Computed values

Calculations on Y3Mg3PtCuZn [P-6] with DFT-r2SCAN yield a real part of the dielectric function at 633 nm of -8.4 and an imaginary part of the dielectric constant at a wavelength of 633 nm of 17.
With DFT-r2SCAN, we obtain for ScRhIrGa [Pmmm, orthorhombic] a real part of the dielectric function at 633 nm of 5.6 and an imaginary part of the dielectric constant at a wavelength of 633 nm of 19.
With DFT-r2SCAN, we obtain for PuAu2Si2 [I4/mmm, tetragonal] a real part of the dielectric function at 633 nm of 1.5 and an imaginary part of the dielectric constant at a wavelength of 633 nm of 17.
Calculations on SrAu2Zn5 [Immm, orthorhombic] with DFT-r2SCAN yield a real part of the dielectric function at 633 nm of -19 and an imaginary part of the dielectric constant at a wavelength of 633 nm of 20.
With DFT-r2SCAN, we obtain for CsCl-type CoSi a real part of the dielectric function at 633 nm of 3.9 and an imaginary part of the dielectric constant at a wavelength of 633 nm of 18.
Calculations on CrMnRuSi [F-43m, cubic] with DFT-r2SCAN yield a real part of the dielectric function at 633 nm of 14 and an imaginary part of the dielectric constant at a wavelength of 633 nm of 20.
With DFT-r2SCAN, we obtain for Mg3Rh2PtIn3 [P-62m] a real part of the dielectric function at 633 nm of -1.4 and an imaginary part of the dielectric constant at a wavelength of 633 nm of 12.
Calculations on Hf3TaAl2C2 [P3m1, trigonal] with DFT-r2SCAN yield a real part of the dielectric function at 633 nm of 3.1 and an imaginary part of the dielectric constant at a wavelength of 633 nm of 15.
Calculations on Mg8Cu2Ag [C2/m] with DFT-r2SCAN yield a real part of the dielectric function at 633 nm of -29 and an imaginary part of the dielectric constant at a wavelength of 633 nm of 22.
Calculations on Sc7Ir2S2 [Imm2, orthorhombic] with DFT-r2SCAN yield a real part of the dielectric function at 633 nm of 1.0 and an imaginary part of the dielectric constant at a wavelength of 633 nm of 13.
Calculations on La4YSe5 [I4/m, tetragonal] with r²SCAN+rVV10 yield a real part of the dielectric function at 633 nm of -1.9 and an imaginary part of the dielectric constant at a wavelength of 633 nm of 2.6.
With DFT-r2SCAN, we obtain for HfZr2 [P-62m] a real part of the dielectric function at 633 nm of -1.6 and an imaginary part of the dielectric constant at a wavelength of 633 nm of 29.
With DFT-r2SCAN, we obtain for BaZn2In2 [P4/nmm, tetragonal] a real part of the dielectric function at 633 nm of -4.1 and an imaginary part of the dielectric constant at a wavelength of 633 nm of 18.
Calculations on TbRhSn [P-62m, hexagonal] with DFT-r2SCAN yield a real part of the dielectric function at 633 nm of 10 and an imaginary part of the dielectric constant at a wavelength of 633 nm of 18.
Calculations on BaRhInSn [R3m, rhombohedral] with DFT-r2SCAN yield a real part of the dielectric function at 633 nm of -3.1 and an imaginary part of the dielectric constant at a wavelength of 633 nm of 12.
With DFT-r2SCAN, we obtain for ScHfPSe [R3m, rhombohedral] a real part of the dielectric function at 633 nm of 0.34 and an imaginary part of the dielectric constant at a wavelength of 633 nm of 10.
Calculations on Ca4ZnIn3 [P4/mmm, tetragonal] with DFT-r2SCAN yield a real part of the dielectric function at 633 nm of -7.4 and an imaginary part of the dielectric constant at a wavelength of 633 nm of 12.
With DFT-r2SCAN, we obtain for La2Pt3InAl4 [P-4m2, tetragonal] a real part of the dielectric function at 633 nm of -3.4 and an imaginary part of the dielectric constant at a wavelength of 633 nm of 14.
Calculations on AgAu7Al2 [I4/mmm, tetragonal] with DFT-r2SCAN yield a real part of the dielectric function at 633 nm of -21 and an imaginary part of the dielectric constant at a wavelength of 633 nm of 7.3.
Calculations on RhPtSi [F-43m, cubic] with DFT-r2SCAN yield a real part of the dielectric function at 633 nm of -3.9 and an imaginary part of the dielectric constant at a wavelength of 633 nm of 20.
With DFT-r2SCAN, we obtain for Sc3Pt2AuIn3 [P-62m, hexagonal] a real part of the dielectric function at 633 nm of -0.18 and an imaginary part of the dielectric constant at a wavelength of 633 nm of 30.
With r²SCAN+rVV10, we obtain for Sr3Rh2Sb4 [C2/m] a real part of the dielectric function at 633 nm of -0.08 and an imaginary part of the dielectric constant at a wavelength of 633 nm of 13.
With DFT-r2SCAN, we obtain for YHfCu2 [P4/mmm, tetragonal] a real part of the dielectric function at 633 nm of 0.01 and an imaginary part of the dielectric constant at a wavelength of 633 nm of 12.
Calculations on Ti5N2 [C2/c, monoclinic] with DFT-r2SCAN yield a real part of the dielectric function at 633 nm of 3.7 and an imaginary part of the dielectric constant at a wavelength of 633 nm of 18.
With DFT-r2SCAN, we obtain for ErCuSi [P63/mmc] a real part of the dielectric function at 633 nm of -9.5 and an imaginary part of the dielectric constant at a wavelength of 633 nm of 17.
Calculations on CaMnNiP2 [I-4m2, tetragonal] with DFT-r2SCAN yield a real part of the dielectric function at 633 nm of 3.6 and an imaginary part of the dielectric constant at a wavelength of 633 nm of 12.
With r²SCAN+rVV10, we obtain for CeTe [Fm-3m] a real part of the dielectric function at 633 nm of -2.1 and an imaginary part of the dielectric constant at a wavelength of 633 nm of 3.4.
Calculations on Hf10Ga6N [P-31m] with DFT-r2SCAN yield a real part of the dielectric function at 633 nm of 4.6 and an imaginary part of the dielectric constant at a wavelength of 633 nm of 17.
Calculations on Sr2GaSn [Amm2, orthorhombic] with DFT-r2SCAN yield a real part of the dielectric function at 633 nm of 5.5 and an imaginary part of the dielectric constant at a wavelength of 633 nm of 18.
With r²SCAN+rVV10, we obtain for BaLa2CuS4 [Cmcm, orthorhombic] a real part of the dielectric function at 633 nm of 5.2 and an imaginary part of the dielectric constant at a wavelength of 633 nm of 1.1.
Calculations on YHfGa3 [Cmcm, orthorhombic] with DFT-r2SCAN yield a real part of the dielectric function at 633 nm of 2.2 and an imaginary part of the dielectric constant at a wavelength of 633 nm of 16.
With DFT-r2SCAN, we obtain for Ta3GaSi [Cmmm] a real part of the dielectric function at 633 nm of 3.6 and an imaginary part of the dielectric constant at a wavelength of 633 nm of 21.